Computed values

Within r²SCAN+rVV10, Cu3Sn2O5 (P1) (remark: the magnetic order is undecided) is found to have a largest local moment of 0.57 μ_B, a Js of 0.01 T, a spin polarization ratio at the Fermi energy (absolute value) of 22 % and an energy of the lowest non-ferromagnetic order relative to the ferromagnetic state of 0.0 meV per magnetic atom.

Within DFT-r2SCAN, monoclinic Sr₅GeP₂ (C2) is found to have a ΔEf of -1.02 eV per atom.

Ge2MoO7 (I212121) was studied in r²SCAN+rVV10, where its ΔEf equals -1.84 eV per atom.

ZnGeSiO5 (P21) was studied in DFT-r2SCAN, where its mean atomic volume equals 13.7 Å³ per atom.

triclinic RhOSe (P1̄) was studied in r²SCAN+rVV10 (remark: the magnetic order is undecided), where its net magnetic moment μ equals 0.03 μB per atom.

LiAsN2 (I-42d) was studied in DFT-HSE06, where its calculated band gap equals 5.06 eV.

Within r²SCAN+U, SrV2O5 (C2/c) is found to have a mean atomic volume of 14.1 Å³ per atom.

A (310)-oriented surface of tetragonal tellurium(IV) oxide (I4̄2d) was studied in r²SCAN+rVV10, where its surface energy σ equals 0.49 J m⁻².

Within r²SCANh, Li5GaS4 (P3121) is found to have a net magnetic moment μ of 0.00 μB per atom.

Within DFT-r2SCAN, ZnSi2O5 (C2221) is found to have a calculated band gap of 4.46 eV.

Tc4Os3Al (Pmmm) was studied in the learned potential PET-MAD, at its own relaxed structure and not DFT's, where its MLIP-relaxed volume equals 14.28 Å³ per atom, its MLFF-predicted E_form after MLFF relaxation equals 0.030 eV per atom and its ML-potential decomposition energy (negative if stable, all structures relaxed with the same potential) equals 228 meV per atom.

Within DFT-r2SCAN, hexagonal chromium rhodium germanide (CrRhGe) (P6̄2m) is found to have a mass per unit volume of 8.49 g/cm3, a decomposition energy ΔEd (compound minus competing phases) of -10 meV per atom, an E_coh of 4.65 eV per atom and an electronic density of states at the Fermi level N(EF) of 0.45 per eV per atom.

A (210)-oriented surface of cubic iron beryllium hydride (FeBe₃H₄) (P4̄3m) (nonmagnetic calculation) was studied in DFT-PBEsol (remark: perhaps lowered by a distortion), where its surface energy σ equals 1.17 J m⁻².

orthorhombic calcium molybdenum oxide (Ca₃MoO₅) (Cmcm) was studied in r²SCAN+U, where its elastic shear modulus equals 59 GPa and its E-modulus equals 152 GPa.

Within HSEsol, Fr2ScInCl6 (Fm-3m) is found to have a calculated band gap of 3.63 eV.

Within DFT-r2SCAN, orthorhombic titanium boride (Ti₃B) (Cmcm) is found to have a mass per unit volume of 4.53 g/cm3, a decomposition energy ΔEd (compound minus competing phases) of 70 meV per atom, an E_coh of 5.44 eV per atom and an electronic density of states at the Fermi level N(EF) of 0.80 per eV per atom.

Within DFT-r2SCAN, a (130)-oriented surface of tetragonal W-Al compound W₄Al (I4/m) is found to have a surface energy σ of 3.39 J m⁻².

Within DFT-r2SCAN, triclinic scandium chromium molybdenum nitride (Sc₂CrMoN₅) (P1̄) is found to have a mass per unit volume of 5.01 g/cm3, a decomposition energy ΔEd (compound minus competing phases) of 118 meV per atom and an E_coh of 5.77 eV per atom.

Within r²SCAN+U+rVV10, BiNi2AlO6 (Pnma) is found to have a calculated smallest direct gap of 0.71 eV.

monoclinic platinum copper antimonide (Pt₄CuSb₃) (C2) was studied in r²SCAN+rVV10, where its mean atomic volume equals 19.7 Å³ per atom.

monoclinic GeS₄ (P2₁) was studied in r²SCAN+rVV10, where its ΔEf equals -0.23 eV per atom.

hexagonal iron iridium oxide (FeIrO₃) (P6₃/mmc) was studied in DFT-r2SCAN, where its mass per unit volume equals 9.00 g/cm3, its decomposition energy ΔEd (compound minus competing phases) equals 168 meV per atom and its E_coh equals 5.16 eV per atom.

tetragonal Mg-V-Co-Pd compound MgVCoPd₅ (P4/mmm) was studied in DFT-r2SCAN, where its mean atomic volume equals 14.4 Å³ per atom.

Within DFT-r2SCAN, orthorhombic tantalum germanide (Ta₄Ge) (Pmn2₁) is found to have a mass per unit volume of 15.22 g/cm3, a decomposition energy ΔEd (compound minus competing phases) of 72 meV per atom, an E_coh of 7.33 eV per atom and an electronic density of states at the Fermi level N(EF) of 0.63 per eV per atom.